First-principles data

Crystal	Case	Theory	Remark	Result
metal-ferroelectric-metal stack of (001)-oriented Pca2_1 Hf0.5Zr0.5O2 and Ir(001) electrodes at zero bias	thickness = 8 cation planes, ordered alloy configuration, misfit strain applied to the fcc Ir electrodes, abrupt interfaces and a single domain assumed, polarization w.r.t. nonpolar cubic fluorite	self-consistent HSE06 on r2SCAN+rVV10 geometries	the same calculation in HSE06 missed its lab check; the electrode is strained by up to 7.4%; an electrode reconstructed; a hybrid is unreliable in the metal	electron injection barrier at the electrode from which the polarization points away 2.69 eV; Φn (P pointing toward the interface) 3.55 eV; hole barrier Φh at the interface with negative bound polarization charge 3.07 eV; Schottky barrier for holes ΦBp (P toward the contact) 2.21 eV
SrVO3(001)/wz-GaN(0001)/SrVO3(001) heterostructure in short circuit with SrO electrode termination at both interfaces	8 cation layers in the film, cubic perovskite-type SrVO3 strained to the film's in-plane lattice, sharp-interface monodomain model	r2SCAN+rVV10	the same calculation in HSE06 missed its lab check; an electrode reconstructed; sensitive to spin; carriers spilled into the film in r2SCAN+rVV10, so barriers and fields reflect a pinned band edge, not the interface; in GaN, electron barriers came out too high and hole barriers too low	electron injection barrier at the electrode from which the polarization points away 2.60 eV; Φn (P pointing toward the interface) -0.40 eV; hole barrier Φh at the interface with negative bound polarization charge -0.30 eV; Schottky barrier for holes ΦBp (P toward the contact) 2.70 eV
metal-ferroelectric-metal stack of (111)-oriented Pca2_1 Hf0.5Zr0.5O2 and Pt(111) electrodes at zero bias	6 cation planes thick, ordered alloy, fcc Pt strained to fit the film, abrupt single-domain model, polarization counted from cubic fluorite, with 1/2 O added and 1/2 H added for each outermost cation at its top interface, polarized toward the top interface	TASK on r2SCAN+rVV10 geometries	the same calculation in HSE06 missed its lab check; an electrode reconstructed	electron injection barrier at the electrode from which the polarization points away 2.99 eV; Φn (P pointing toward the interface) 3.26 eV; hole barrier Φh at the interface with negative bound polarization charge 2.32 eV; Schottky barrier for holes ΦBp (P toward the contact) 2.05 eV
Mo/o-Hf0.5Zr0.5O2/Mo stack in short circuit ((001)-oriented Pca2_1 film, (110)-oriented metal)	single-domain ordered alloy 8 cation planes thick, atomically sharp interfaces, body-centered cubic molybdenum strained to the film, top contact with scandium replacing every outermost cation and 1/2 oxygen removed per replaced cation, polarization measured from cubic fluorite and directed away from that contact	PBEsol with a finer k-mesh on r2SCAN+rVV10 geometries	the same calculation in HSE06 missed its lab check	electron injection barrier at the electrode from which the polarization points away 2.25 eV; Φn (P pointing toward the interface) 1.27 eV; hole barrier Φh at the interface with negative bound polarization charge 1.76 eV; Schottky barrier for holes ΦBp (P toward the contact) 2.74 eV
a shorted capacitor of tetragonal (P4mm) PbTiO3 (001) on SrO-ended SrRuO3(001) and under Al(001)	17 cation planes thick, ending in TiO2, cubic perovskite SrRuO3 and fcc Al strained to fit the film, abrupt single-domain model, polarized away from the top interface, reached by spontaneous reversal from the opposite polarity	TASK on r2SCAN+rVV10 geometries	the same calculation in HSE06 missed its lab check; an electrode reconstructed; carriers spilled into the film in r2SCAN+rVV10, so barriers and fields reflect a pinned band edge, not the interface	electron injection barrier at the electrode from which the polarization points away -0.14 eV; Φn (P pointing toward the interface) -0.11 eV; hole barrier Φh at the interface with negative bound polarization charge 2.64 eV; Schottky barrier for holes ΦBp (P toward the contact) 2.61 eV
a shorted capacitor of monoclinic (P21/c) Hf0.5Zr0.5O2 (001) between O-ended RuO2(100) electrodes	8 cation planes thick, ordered alloy, clamped to the polar phase's lattice, twofold axis a along the polar phase's long axis, rutile RuO2 strained to fit the film, abrupt single-domain model	PBEsol on r2SCAN+rVV10 geometries	the same calculation in HSE06 missed its lab check	electron barrier height averaged over both interfaces 2.35 eV; EF − E_VBM (mean of both interfaces) 1.44 eV
short-circuited CoSi2(110)/Hf0.5Zr0.5O2(001)/CoSi2(110) capacitor with a ferroelectric Pca2_1 film	ordered alloy slab spanning 8 cation planes, fluorite-phase CoSi2 constrained to the film's in-plane lattice, one domain, abrupt interfaces, polarization defined against cubic fluorite	r2SCAN+rVV10	the same calculation in HSE06 missed its lab check	Φn (P pointing toward the interface) 1.99 eV
a shorted capacitor of polar (Pca21) ZrO2 (001) between Mo(110) electrodes	8 cation planes thick, bcc Mo strained to fit the film, abrupt single-domain model, polarization counted from cubic fluorite, with 1/2 H added for each outermost cation at its top interface, polarized toward the top interface	PBEsol with a finer k-mesh on r2SCAN+rVV10 geometries	the same calculation in HSE06 missed its lab check	electron injection barrier at the electrode from which the polarization points away 1.18 eV; Φn (P pointing toward the interface) 1.11 eV; hole barrier Φh at the interface with negative bound polarization charge 2.67 eV; Schottky barrier for holes ΦBp (P toward the contact) 2.74 eV
short-circuited RuAl(110)/Hf0.5Zr0.5O2(001)/RuAl(110) capacitor with a ferroelectric Pca2_1 film	8 cation planes thick, ordered alloy, CsCl-type RuAl strained to fit the film, abrupt single-domain model, polarization counted from cubic fluorite, with 1 O added for each outermost cation at its top interface, polarized toward the top interface	HSE06 band edges on the r2SCAN+rVV10 line-up	this method missed its lab check	electron injection barrier at the electrode from which the polarization points away 2.04 eV; Φn (P pointing toward the interface) 1.95 eV; hole barrier Φh at the interface with negative bound polarization charge 3.73 eV; Schottky barrier for holes ΦBp (P toward the contact) 3.82 eV
shorted metal-ferroelectric-metal structure of Pca2_1 Hf0.5Zr0.5O2(001) with O-terminated IrO2(100) as top and bottom electrodes	10 cation planes thick, ordered alloy, rutile IrO2 strained to fit the film, abrupt single-domain model, polarization counted from cubic fluorite	spin-polarized r2SCAN+rVV10 on geometries relaxed without spin	the same calculation in HSE06 missed its lab check; the film became distorted at an interface	electron injection barrier at the electrode from which the polarization points away 3.64 eV; Φn (P pointing toward the interface) 1.61 eV; hole barrier Φh at the interface with negative bound polarization charge 0.95 eV; Schottky barrier for holes ΦBp (P toward the contact) 2.97 eV
Pt(001)/P4mm-KNbO3(001)/Pt(001) junction in short circuit	16-cation-layer film, bottom/top termination NbO2/KO, fcc-Pt strained to the film lattice, abrupt monodomain model, upward polarization obtained by spontaneous switching of the downward state	LDA on r2SCAN+rVV10 geometries	the same calculation in HSE06 missed its lab check; a band edge is near the Fermi level in r2SCAN+rVV10, so carriers may spill into the film	electron injection barrier at the electrode from which the polarization points away -0.08 eV; Φn (P pointing toward the interface) -0.06 eV; hole barrier Φh at the interface with negative bound polarization charge 1.60 eV; Schottky barrier for holes ΦBp (P toward the contact) 1.59 eV
w-Al0.67Sc0.33N(0001) capacitor (Pt(111) electrodes, shorted, V = 0)	8 cation planes thick, ordered alloy (minority cations in zigzag chains), epitaxially strained fcc Pt, ideally abrupt interfaces, single polar domain, Hf replacing 100% of the film's outermost cations at the top interface, P down, away from the top interface	HSE06 band edges on the r2SCAN+rVV10 line-up	this method missed its lab check	electron injection barrier at the electrode from which the polarization points away 2.87 eV; Φn (P pointing toward the interface) 2.27 eV; hole barrier Φh at the interface with negative bound polarization charge 1.04 eV; Schottky barrier for holes ΦBp (P toward the contact) 1.64 eV
Ir(001)/P4mm-PbZr0.5Ti0.5O3(001)/Ir(001) junction in short circuit	film 17 cation planes thick, (Zr,Ti)O2 termination, ordered-alloy model, Ir (fcc) strained to fit the film, abrupt monodomain interfaces	PBEsol with a finer k-mesh on r2SCAN+rVV10 geometries	the same calculation in HSE06 missed its lab check; carriers spilled into the film in r2SCAN+rVV10, so barriers and fields reflect a pinned band edge, not the interface	electron injection barrier at the electrode from which the polarization points away 0.96 eV; Φn (P pointing toward the interface) -0.10 eV; hole barrier Φh at the interface with negative bound polarization charge 1.46 eV; Schottky barrier for holes ΦBp (P toward the contact) 2.51 eV
shorted metal-ferroelectric-metal structure of Pca2_1 Hf0.5Zr0.5O2(001) with Ti-terminated TiN(111) as top and bottom electrodes	8 cation planes thick, ordered alloy, rock-salt TiN strained to fit the film, abrupt single-domain model, polarization counted from cubic fluorite, with V in place of all the outermost cations and 1/2 O added for each outermost cation at its top interface, polarized toward the top interface	LDA on r2SCAN+rVV10 geometries	the same calculation in HSE06 missed its lab check; sensitive to spin	electron injection barrier at the electrode from which the polarization points away 0.83 eV; Φn (P pointing toward the interface) 1.64 eV; hole barrier Φh at the interface with negative bound polarization charge 3.18 eV; Schottky barrier for holes ΦBp (P toward the contact) 2.37 eV
shorted capacitor of polar (Pca21) Hf0.5Zr0.5O2 (001) on Ti-ended TiN(111) and under Nb-ended NbN(111)	8 cation planes thick, ordered alloy, rock-salt TiN and rock-salt NbN strained to fit the film, abrupt single-domain model, polarization counted from cubic fluorite, polarized away from the top interface	RPBE on r2SCAN+rVV10 geometries	the same calculation in HSE06 missed its lab check; an electrode reconstructed; the film became distorted at an interface	electron injection barrier at the electrode from which the polarization points away 0.88 eV; Φn (P pointing toward the interface) 0.33 eV; hole barrier Φh at the interface with negative bound polarization charge 3.25 eV; Schottky barrier for holes ΦBp (P toward the contact) 3.80 eV
shorted thin-film capacitor of wurtzite-structured Al0.67Sc0.33N(0001) with Ti-terminated TiN(111) as top and bottom electrodes	8 cation planes thick, ordered alloy with zigzag chains of the rarer cation, rock-salt TiN strained to fit the film, single domain, with Si in place of all the outermost cations at its top interface, polarized toward the top interface	TASK on r2SCAN+rVV10 geometries	the same calculation in HSE06 missed its lab check; the electrode is strained by up to 5.6%	electron injection barrier at the electrode from which the polarization points away 0.90 eV; Φn (P pointing toward the interface) 2.35 eV; hole barrier Φh at the interface with negative bound polarization charge 3.06 eV; Schottky barrier for holes ΦBp (P toward the contact) 1.61 eV
a shorted capacitor of monoclinic (P21/c) HfO2 (001) between O-ended RuO2(100) electrodes	8 cation planes thick, clamped to the polar phase's lattice, twofold axis a along the polar phase's long axis, rutile RuO2 strained to fit the film, single domain	r2SCAN+rVV10	the same calculation in HSE06 missed its lab check; an electrode reconstructed; an interface reacted	electron barrier height averaged over both interfaces 3.07 eV; EF − E_VBM (mean of both interfaces) 1.56 eV
short-circuited Zr/wz-Al0.75Y0.25N/Zr heterostructure with all layers (0001)-oriented	8 cation planes across the film, ordered cation sublattice with zigzag chains of the minority species, film's in-plane lattice imposed on hcp Zr, no domain walls	LDA on r2SCAN+rVV10 geometries	the same calculation in HSE06 missed its lab check; an interface reacted; a band edge is near the Fermi level in r2SCAN+rVV10, so carriers may spill into the film	electron injection barrier at the electrode from which the polarization points away 0.05 eV; Φn (P pointing toward the interface) 1.15 eV; hole barrier Φh at the interface with negative bound polarization charge 2.73 eV; Schottky barrier for holes ΦBp (P toward the contact) 1.62 eV
short-circuited Ru/wz-Al0.86B0.14N/Ru heterostructure with all layers (0001)-oriented	8 cation planes across the film, ordered cation sublattice with zigzag chains of the minority species, film's in-plane lattice imposed on hcp Ru, no domain walls	LDA on r2SCAN+rVV10 geometries	the same calculation in HSE06 missed its lab check; an interface reacted	electron injection barrier at the electrode from which the polarization points away 2.55 eV; Φn (P pointing toward the interface) 3.16 eV; hole barrier Φh at the interface with negative bound polarization charge 2.04 eV; Schottky barrier for holes ΦBp (P toward the contact) 1.43 eV
w-Al0.67Sc0.33N(0001) capacitor (Ni(111) electrodes, shorted, V = 0)	thickness 8 cation planes, cation-ordered alloy (zigzag chains of the less abundant cation), fcc-Ni strained in plane to the ferroelectric, atomically sharp interfaces, monodomain	LDA on r2SCAN+rVV10 geometries	the same calculation in HSE06 missed its lab check	electron injection barrier at the electrode from which the polarization points away 1.26 eV; Φn (P pointing toward the interface) 1.35 eV; hole barrier Φh at the interface with negative bound polarization charge 1.50 eV; Schottky barrier for holes ΦBp (P toward the contact) 1.41 eV
Cr(001)/P4mm-PbZr0.5Ti0.5O3(001)/Cr(001) junction in short circuit	17 cation planes thick, ending in (Zr,Ti)O2, ordered alloy, bcc Cr strained to fit the film, abrupt single-domain model	r2SCAN+rVV10	the same calculation in HSE06 missed its lab check; carriers spilled into the film in r2SCAN+rVV10, so barriers and fields reflect a pinned band edge, not the interface	electron injection barrier at the electrode from which the polarization points away 0.65 eV; Φn (P pointing toward the interface) -0.07 eV; hole barrier Φh at the interface with negative bound polarization charge 2.16 eV; Schottky barrier for holes ΦBp (P toward the contact) 2.89 eV
Al(001)/P4mm-PbZr0.5Ti0.5O3(001)/Al(001) junction in short circuit	16 cation planes thick, ending in (Zr,Ti)O2 below and PbO above, ordered alloy, fcc Al strained to fit the film, abrupt single-domain model, polarized toward the top interface	r2SCAN+rVV10	the same calculation in HSE06 missed its lab check; an electrode reconstructed; carriers spilled into the film in r2SCAN+rVV10, so barriers and fields reflect a pinned band edge, not the interface	electron injection barrier at the electrode from which the polarization points away -0.21 eV; Φn (P pointing toward the interface) 0.87 eV; hole barrier Φh at the interface with negative bound polarization charge 3.00 eV; Schottky barrier for holes ΦBp (P toward the contact) 1.93 eV
Ru/o-HfO2/Ru stack in short circuit ((111)-oriented Pca2_1 film, (0001)-oriented metal)	6 cation planes thick, hcp Ru strained to fit the film, abrupt single-domain model, polarization counted from cubic fluorite, with 1/2 O added for each outermost cation at its top interface, polarized toward the top interface	LDA on r2SCAN+rVV10 geometries	the same calculation in HSE06 missed its lab check	electron injection barrier at the electrode from which the polarization points away 1.85 eV; Φn (P pointing toward the interface) 2.35 eV; hole barrier Φh at the interface with negative bound polarization charge 2.49 eV; Schottky barrier for holes ΦBp (P toward the contact) 1.99 eV
w-AlN(0001) capacitor (Pt(111) electrodes, shorted, V = 0)	8 cation planes thick, fcc Pt strained to fit the film, single domain, with 1/3 F added for each outermost cation at its top interface, polarized away from the top interface	TASK on r2SCAN+rVV10 geometries	the same calculation in HSE06 missed its lab check; an interface reacted	electron injection barrier at the electrode from which the polarization points away 3.93 eV; Φn (P pointing toward the interface) 4.45 eV; hole barrier Φh at the interface with negative bound polarization charge 2.09 eV; Schottky barrier for holes ΦBp (P toward the contact) 1.58 eV
a shorted capacitor of polar (Pca21) ZrO2 (111) between V(111) electrodes	6 cation planes thick, bcc V strained to fit the film, abrupt single-domain model, polarization counted from cubic fluorite	PBEsol on r2SCAN+rVV10 geometries	the same calculation in HSE06 missed its lab check; an electrode reconstructed	electron injection barrier at the electrode from which the polarization points away 0.71 eV; Φn (P pointing toward the interface) 0.84 eV; hole barrier Φh at the interface with negative bound polarization charge 3.09 eV; Schottky barrier for holes ΦBp (P toward the contact) 2.96 eV
shorted thin-film capacitor of wurtzite-structured Ga0.67Sc0.33N(0001) with N-terminated HfN(111) as top and bottom electrodes	tFE = 8 cation layers, ordered alloy (minority-cation zigzag chains), B1-HfN strained to match the FE, single domain, abrupt electrode/FE interfaces	LDA on r2SCAN+rVV10 geometries	the same calculation in HSE06 missed its lab check; an electrode reconstructed	electron injection barrier at the electrode from which the polarization points away 2.58 eV; Φn (P pointing toward the interface) 1.16 eV; hole barrier Φh at the interface with negative bound polarization charge 0.44 eV; Schottky barrier for holes ΦBp (P toward the contact) 1.85 eV
shorted thin-film capacitor of wurtzite-structured AlN(0001) with Ti-terminated TiN(111) as top and bottom electrodes	8 cation planes thick, rock-salt TiN strained to fit the film, abrupt single-domain model, with 1/3 N removed for each outermost cation at its top interface, polarized away from the top interface	LDA on r2SCAN+rVV10 geometries	the same calculation in HSE06 missed its lab check	electron injection barrier at the electrode from which the polarization points away 0.95 eV; Φn (P pointing toward the interface) 2.17 eV; hole barrier Φh at the interface with negative bound polarization charge 3.41 eV; Schottky barrier for holes ΦBp (P toward the contact) 2.18 eV
Pt(001)/P4mm-BaTiO3(001)/Pt(001) junction in short circuit	17 cation planes, BaO termination, platinum (fcc) strained to fit the film, abrupt single-domain model, lanthanum replacing every outermost cation at the top interface, polarization pointing away from the top	HSE06 band edges on the r2SCAN+rVV10 line-up	this method missed its lab check	electron injection barrier at the electrode from which the polarization points away 1.41 eV; Φn (P pointing toward the interface) 1.62 eV; hole barrier Φh at the interface with negative bound polarization charge 1.93 eV; Schottky barrier for holes ΦBp (P toward the contact) 1.72 eV
(001)-oriented ferroelectric PbZr0.5Ti0.5O3 film (P4mm) sandwiched between short-circuited TiN(001) electrodes	17 cation planes thick, ending in PbO, ordered alloy, rock-salt TiN strained to fit the film, abrupt single-domain model	TASK on r2SCAN+rVV10 geometries	the same calculation in HSE06 missed its lab check; the electrode is strained by up to 5.5%; sensitive to spin; a band edge is near the Fermi level in r2SCAN+rVV10, so carriers may spill into the film; electrons in the film probably pin an interface's barrier	electron injection barrier at the electrode from which the polarization points away 0.01 eV; Φn (P pointing toward the interface) 0.81 eV; hole barrier Φh at the interface with negative bound polarization charge 3.39 eV; Schottky barrier for holes ΦBp (P toward the contact) 2.59 eV
shorted metal-ferroelectric-metal structure of Pca2_1 HfO2(001) with Ti-terminated TiN(111) as top and bottom electrodes	8 cation planes thick, rock-salt TiN strained to fit the film, abrupt single-domain model, polarization counted from cubic fluorite, with 1/2 O removed for each outermost cation at its top interface, polarized toward the top interface	RPBE on r2SCAN+rVV10 geometries	the same calculation in HSE06 missed its lab check; electrons in the film probably pin an interface's barrier	electron injection barrier at the electrode from which the polarization points away 0.94 eV; Φn (P pointing toward the interface) 0.35 eV; hole barrier Φh at the interface with negative bound polarization charge 3.59 eV; Schottky barrier for holes ΦBp (P toward the contact) 4.18 eV
short-circuited Ru/wz-AlN/Ru heterostructure with all layers (0001)-oriented	8 cation planes thick, hcp Ru strained to fit the film, abrupt single-domain model, with 2/3 N added for each outermost cation at its top interface, polarized toward the top interface	PBEsol with a finer k-mesh on r2SCAN+rVV10 geometries	the same calculation in HSE06 missed its lab check	electron injection barrier at the electrode from which the polarization points away 2.61 eV; Φn (P pointing toward the interface) 2.53 eV; hole barrier Φh at the interface with negative bound polarization charge 1.61 eV; Schottky barrier for holes ΦBp (P toward the contact) 1.69 eV
metal-ferroelectric-metal stack of (111)-oriented Pca2_1 Hf0.5Zr0.5O2 and Rh(111) electrodes at zero bias	6 cation planes thick, ordered alloy, fcc Rh strained to fit the film, abrupt single-domain model, polarization counted from cubic fluorite, with 1/2 F added for each outermost cation at its top interface, polarized toward the top interface	r2SCAN+rVV10	the same calculation in HSE06 missed its lab check; rough, as the potential in the film isn't linear; the film became distorted at an interface	electron injection barrier at the electrode from which the polarization points away 2.25 eV; Φn (P pointing toward the interface) 2.51 eV; hole barrier Φh at the interface with negative bound polarization charge 2.42 eV; Schottky barrier for holes ΦBp (P toward the contact) 2.16 eV